We ran r2SCAN on an In atom (bonded to 6 O; 3.02 Å from the defect) at interstitial H (charge -1; as a hydroxyl; nearest metals Zn at 2.3 Å, In at 2.5 Å, In at 2.6 Å, In at 3.0 Å and Ga at 3.5 Å) in amorphous InGaZnO4 of low density (5.53 g/cm³) (remark: not checked against measurements; a learned potential made the glass; metals trap two of the electrons, and in HSE06 such forms are almost never as stable as charge +1; includes a lasting rearrangement of the glass; without the cell's charged background, about 0.2 eV higher per unit of positive charge; with the core hole its sign may differ) and found that its initial-state In 1s binding energy relative to the average for indium in the defect-free film is 0.26 eV and its initial-state ΔBE(In 1s) vs. the same atom without the defect is -0.11 eV.
We ran r2SCAN+rVV10 on H2O adsorbed on α-quartz SiO2(10-10) with 7.6 vicinal silanols per nm² (coverage 0.76 per nm², intact) and found that its deformation energy of the substrate is 0.21 eV, its adsorbate preparation energy is 0.01 eV, its ΔE_int of the deformed adsorbate and slab is -0.87 eV, its nonlocal correlation contribution to the adsorption energy (dispersion) is -0.09 eV, its ΔZPE of adsorption is 0.11 eV and its maximum harmonic frequency of the adsorbate is 3843 cm-1.